Calculated properties

LaRu5As3 (space group Cmcm) by r2SCAN => average volume per atom 17.1 Å3/atom
Ca2NI (space group P63/mmc) by r²SCANh => formation enthalpy -1.38 eV/atom
terbium manganese silicide (TbMnSi2) (space group Cmcm) by PBE => B_0 120 GPa
LiZrSn (space group P63/mmc), no spin by r2SCAN => crystal density 6.13 g/cm3, cohesive energy E_c 3.97 eV/atom, density of states at the Fermi energy 0.33 per eV per atom
VCl2 (space group Pbcm) by r²SCAN+U+rVV10 => magnetization M 0.00 μB/atom
BaMnO4 (space group I41/amd) by PBE => computed band gap 0.00 eV
CsYMgTe3 (space group Cmcm) by HSE06 => computed min. direct gap 2.52 eV
Mo2Ni4As3 (space group Amm2), no spin by PBE => B_0 187 GPa
Pt2Be (space group Cmcm) by PBEsol => magnetization M 0.00 μB/atom
Ba2SeCl3 (space group I4/mmm) by r2SCAN => average volume per atom 33.0 Å3/atom
manganese titanium tantalum oxide (MnTi5Ta2O16) (space group Pmmm) by r²SCAN+U => average volume per atom 10.9 Å3/atom
strontium copper scandium sulfide (SrCuScS3) (space group Cmcm) by r2SCAN => crystal density 4.03 g/cm3, energy relative to the most stable decomposition products -46 meV atom⁻¹, cohesive energy E_c 4.96 eV/atom
Zr3N2Se2Br2 (space group C2/m) by r²SCAN+rVV10 => average volume per atom 24.0 Å3/atom
nickel chromium bromide (NiCrBr4) (space group Pc) by r²SCAN+U+rVV10 => computed min. direct gap 0.75 eV
rhombohedral BiAlO3 (space group R3c) by r2SCAN => modulus of rigidity 71.8 GPa, Young modulus 183 GPa
L10 FeNi by r2SCAN => crystal density 8.52 g/cm3, energy relative to the most stable decomposition products -9 meV atom⁻¹, cohesive energy E_c 4.76 eV/atom, density of states at the Fermi energy 0.61 per eV per atom; vs measured: FeNi (tetrataenite, P4/mmm): density 8.28 g/cm³
hafnium iridium boride (HfIr2B2) (space group Cc) by r2SCAN => B_0 277 GPa
LiLaBi2 intermetallic (space group P4/nmm) by r2SCAN => formation enthalpy -0.90 eV/atom
cesium potassium zinc telluride (CsKZnTe2) (space group I4mm) by r2SCAN => magnetization M 0.00 μB/atom
GdGa2 intermetallic (space group P63/mmc) by PBE => magnetization M 0.00 μB/atom
SrLaON (space group P21/c) by PBE => formation enthalpy -1.97 eV/atom
Nb4VS8 (space group P63/mmc) by PBEsol => average volume per atom 17.3 Å3/atom
GdCoAl intermetallic (space group R-3m) by r2SCAN => average volume per atom 18.1 Å3/atom
CoCr2Br6 (space group Pnnm) by r²SCAN+U+rVV10 => magnetization M 0.56 μB/atom